Calculated properties

At the HSE06 level, the Te_O defect in monoclinic hafnium dioxide (P21/c, #14) (charge +1, spin 1/2, on the O site with 3 Hf at a mean 2.08 Å, about C1 symmetry, nucleus: O with 3 Hf at 2.09 to 2.34 Å, 2.43 Å from the atom with the most spin) (remark: this charge is never the stable one) shows a ¹⁷O principal hyperfine coupling constant (smallest in magnitude) of -28.2 MHz, a ¹⁷O principal hyperfine coupling constant (middle by magnitude) of -28.6 MHz, a ¹⁷O A-tensor eigenvalue of largest magnitude of -96.1 MHz and a core-polarization contribution to the ¹⁷O isotropic hyperfine coupling constant of 19.1 MHz.